{"compound": "cubic rubidium manganese trifluoride", "system": "+3% uniaxial deformation along [110]", "method": "CHGNet 0.3.0 (machine-learned potential)", "V/N [A^3/atom]": 16.0}
{"compound": "rhombohedral HfSi₂N₄", "space_group": "R3m", "system": "-3% biaxial strain parallel to (11-20)", "method": "GFN1-xTB (tight binding)", "V/N [A^3/atom]": 9.8}